First-principles data

## CuBe2GaS4 [I-4]
HSE06 results
calculated energy gap: 3.36 eV

## tetragonal SrLaPrCo₂ThO₈ [P4mm]
r2SCAN+U results
mean atomic volume: 14.2 A^3/atom

## rhombohedral NaTi₄Ta₅C₈Sb₂ [R3̄m]
r2SCAN results
mass per unit volume: 9.42 g/cm^3
decomposition energy ΔE_d (compound minus competing phases): 51 meV atom⁻¹
E_coh per atom: 7.03 eV atom⁻¹
density of states at the Fermi energy: 0.36 per eV per atom

## monoclinic LiTlBa₂Mg₄W₂O₈(PO₄)₄ [C2]
r2SCAN+rVV10 results
mass per unit volume: 5.19 g/cm^3
E_coh per atom: 5.70 eV atom⁻¹

## trigonal Ag₁₄In₇Ga₆IrO₂₈ [P3̄]
r2SCANh results
magnetization M: 0.00 μ_B/atom

## NaLiZn4Ta4F30 [P2/c]
r2SCAN results
mass per unit volume: 4.62 g/cm^3
E_coh per atom: 4.85 eV atom⁻¹

## monoclinic K₃SrCaY₃Mn₄O₁₆ [Cm]
r2SCAN results
shear modulus μ: 60 GPa
modulus of elasticity: 154 GPa

## monoclinic ordered Cs₀.₉₃₇₅Na₀.₀₆₂₅CaIBr₂ [Cm], non-spin-polarized
r2SCAN0 results
calculated energy gap: 6.44 eV

## K3NaFe2O8 [C2/c]
r2SCAN results
mass per unit volume: 2.91 g/cm^3
decomposition energy ΔE_d (compound minus competing phases): -8 meV atom⁻¹
E_coh per atom: 4.10 eV atom⁻¹

## orthorhombic Ba₃₅PtO₃₆ [Amm2]
r2SCAN results
magnetization M: 0.00 μ_B/atom

## orthorhombic ThRu₂P₂ [Pnma]
HSE06 results
calculated energy gap: 0.56 eV

## rhombohedral NiNb₆S₁₄ [R3]
r2SCAN+rVV10 results
calculated energy gap: 0.09 eV

## hexagonal La₃Mg₃Ni₂Zn [P6̄2m]
PBEsol results
formation energy per atom: -0.23 eV atom⁻¹

## orthorhombic Ce₄PtO₉ [Fmmm]
r2SCAN results
magnetization M: 0.00 μ_B/atom

## half-Heusler YPdSb [F-43m]
r2SCAN results
magnetization M: 0.00 μ_B/atom

## rhombohedral HfTaCuAl₃ [R3m]
r2SCAN, from the Fermi surface results
average unscreened plasma frequency: 2.75 eV

## WMo2Ni3Pd3 [Pmmn], (110) surface, no spin
r2SCAN results
surface energy γ: 2.15 J m⁻²

## monoclinic LiBeAl₃Si₃₃C₃₆ [Cm]
DD-r2SCANH results
calculated energy gap: 3.37 eV

## orthorhombic BiPdO₄ [Cmmm]
r2SCAN results
mean atomic volume: 12.6 A^3/atom

## orthorhombic selenious anhydride [Pbca]
r2SCAN+rVV10 results
magnetization M: 0.00 μ_B/atom

## monoclinic Fe₃InTe₃ [P2₁/m]
r2SCAN results
formation energy per atom: -0.09 eV atom⁻¹

## CaC2-type barium dioxide
r2SCAN+rVV10 results
mass per unit volume: 5.74 g/cm^3
decomposition energy ΔE_d (compound minus competing phases): -218 meV atom⁻¹
E_coh per atom: 4.81 eV atom⁻¹
measured: density = 5.43 g/cm³ (tetragonal)

## orthorhombic Cs₂Ga₂O(BO₃)₂ [C222₁], temperature: 1200
PET-MAD corrected by r2SCAN, by classical dynamics at 300 K results
linear thermal expansion coefficient at 300 K from molecular dynamics with a DFT-corrected potential: 15.5 ppm/°C

## orthorhombic ordered InSb₀.₂₅As₀.₇₅ [Cmcm]
r2SCAN+rVV10 results
magnetization M: 0.00 μ_B/atom

## orthorhombic ZnBeSe₂ [Pmc2₁]
r2SCAN results
formation energy per atom: -0.86 eV atom⁻¹

## monoclinic Li₄CoNi₂CuSn₄ [P2₁/m]
r2SCAN results
formation energy per atom: -0.21 eV atom⁻¹

## PdW4Mo3S14 [R3], interstitial H
r2SCAN+rVV10, against HSE06's band edges results
position of the defect's donor level below E_CBM: 0.57 eV
acceptor CTL w.r.t. VBM: 1.25 eV
deepest defect level measured from the nearest band edge: 0.57 eV
formation energy of H_i⁺ at the VBM: 1.18 eV

## hexagonal Pd₃Au [P6₃/mmc]
r2SCAN results
shear modulus μ: 45 GPa
modulus of elasticity: 124 GPa

## tetragonal Ta₅HgBi₂ [P4/mmm]
r2SCAN results
mass per unit volume: 13.75 g/cm^3
decomposition energy ΔE_d (compound minus competing phases): 24 meV atom⁻¹
E_coh per atom: 5.58 eV atom⁻¹
density of states at the Fermi energy: 0.62 per eV per atom

## Li2MgB4C4 [P2/c], (100) surface, atoms: as cut
r2SCAN+rVV10 results
ionisation potential from a semi-local functional: 2.88 eV
semilocal EA: 1.60 eV

## Y12NbCo35B24 [Cmmm]
r2SCAN results
remark: the magnetic order is undecided
maximum on-site magnetic moment: 0.69 μ_B
volume magnetization μ_0M: 0.02 T
magnitude of the spin polarisation P at the Fermi energy: 0.00 %

## ScNi4Cu [F-43m]
r2SCAN results
remark: the magnetic order is undecided
magnetization M: 0.17 μ_B/atom